First-principles data

Formula & Space group & System & Functional & Remark & Result \\
\hline
NaSbSe$_2$ & C2/m & - & optB88-vdW & - & electron effective mass m* 0.16 mₑ \\
TaPt$_2$S$_2$Se$_4$ & Cm & 2D form, 1 layer & v2-sregTM & doubtful & work function φ 4.8 eV \\
BaIrP(001) surface & Cmce & 7.7 Å film & DFT (PBEsol) & - & surface energy 1.4 J/m^2 \\
Fe$_{13}$Co$_3$ & P4/mmm & Fe$_\text{Co}^{0}$ defect (site 1 of 3), 32-atom cell & DFT (PBEsol) & - & near-Fermi-level density of states (DOS, window half-width ≈ 0.4 eV) 0.837 states/eV per atom; spin polarization around the Fermi energy 20.12 %; M$_{tot}$ per cell 71.57 μ_B; max. atomic spin moment m$_s$ 2.477 μ_B \\
wolframite-type GaNbO$_4$(010) surface & - & 5.6 Å film & r2SCAN+D3(BJ)-ATM & doubtful: the cells may differ in a second way, such as a distortion that only some of them made, so their differences needn't come from the stated change & calculated smallest direct gap 4.184 eV \\
MnSn2 & I4/mcm & Ru substituting for Mn, 12.5% Ru & DFT (PBEsol) & - & lattice parameter a 6.506 Å; c 5.352 Å; mean dopant-site bond length (CN = 10) 2.777 Å; ΔV$_{atom}$/V$_{atom}$ 0.609 % \\
HfTiPd4Al2 & P-6m2 & (11-20) surface, 8.4 Å film & r2SCAN+D3(BJ) & - & work function φ 4.5 eV \\
WC-type ZrTe & - & Ag$_\text{Zr}$ defect, 1 in 18 & rev-vdW-DF2 & doubtful: it includes the strain energy of another functional's geometry & ΔE$_{sub}$ 2.6 eV \\
Ta$_2$Rh$_3$Ni$_3$ & Pmmm & Ni$_\text{Rh}^{0}$ defect (site 1 of 3), 32-atom cell, from the pure elements & DFT (PBEsol) & - & formation energy 0.4 eV \\
Li$_2$Ta$_5$NbO$_{16}$ & Pc & - & r2SCAN+rVV10 & - & heat of formation -3.1 eV atom⁻¹ \\
Co$_4$CuGa$_5$ & P4/mmm & - & DFT (PBEsol) & - & bulk modulus K 176 GPa \\
Y$_2$Sb & I4/mmm & Bi$_\text{Sb}$ defect, 1 in 10 & DFT (PBEsol) & - & near-Fermi-level density of states (DOS, window half-width ≈ 0.4 eV) 1.037 states/eV per atom \\
KRuO$_3$ & R-3 & V$_\text{K}^{0}$ defect, 70-atom cell & DFT (r2SCAN) & doubtful: the cells may differ in a second way, such as a distortion that only some of them made, so their differences needn't come from the stated change & average displacement of first-nearest-neighbor atoms away from the defect site -0.092 Å; maximum atomic displacement in the host lattice 0.500 Å \\
Y$_3$Cu$_3$Al$_2$In & Amm2 & - & DFT (r2SCAN) & - & mass density 5.879 g cm⁻³; average nearest-neighbor distance ⟨d$_{NN}$⟩ 2.728 Å; lattice parameter a 3.891 Å; b lattice parameter 12.44 Å; c 7.305 Å; average distance from In to its 12 nearest neighbors 3.058 Å \\
AgCuIn$_4$ & Cccm & Cu$_\text{i}^{0}$ defect, 36-atom cell & r2SCAN+SOC & - & near-Fermi-level density of states (DOS, window half-width ≈ 0.4 eV) 0.329 states/eV per atom \\
MnPt$_3$(0001) surface & P6$_3$/mmc & 4.5 Å film & HSEsol & - & near-Fermi-level density of states (DOS, window half-width ≈ 0.2 eV) 0.369 states/eV per atom; spin polarization around the Fermi energy -2.63 %; max. atomic spin moment m$_s$ 4.448 μ_B \\
YAgSe$_2$(001) surface & P2$_1$2$_1$2$_1$ & 13.6 Å film & HSE03 & - & E$_{vac}$ − E$_{VBM}$ 6.3 eV \\
TiAgZnIn & P4mm & (110) surface, 8.4 Å film & hybrid DFT (HSE06) & doubtful: it includes the strain energy of another functional's geometry & surface energy 1.2 J/m^2 \\
RuO$_3$(11-20) surface & P6$_3$22 & 11.8 Å film & hybrid DFT (HSE06) & - & calculated VBM–CBM gap 0.0 eV \\
InGa4PAs4 & Imm2 & (010) surface, 6.0 Å film & hybrid DFT (HSE06) & - & CBM depth below vacuum 4.6 eV \\
Zr2Ir6B & Fm-3m & (111) surface, 18.6 Å film & rev-vdW-DF2 & doubtful: it includes the strain energy of another functional's geometry & surface energy 2.8 J/m^2 \\
FeCo$_2$ & P4/mmm & V$_\text{Co}^{0}$ defect (next to 8 Fe), 24-atom cell, Fe-rich & r2SCAN+rVV10 & doubtful: it includes the strain energy of another functional's geometry & formation energy 2.0 eV \\
HfB$_{12}$ & Fm-3m & C$_\text{B}$ defect, 8.33% C & r2SCAN+SOC & - & near-Fermi-level density of states (DOS, window half-width ≈ 0.4 eV) 0.111 states/eV per atom \\
HfZrV$_4$ & F-43m & Hf$_\text{V}^{0}$ defect, 24-atom cell, from the pure elements & hybrid DFT (HSE06) & doubtful: it includes the strain energy of another functional's geometry & formation energy 0.3 eV \\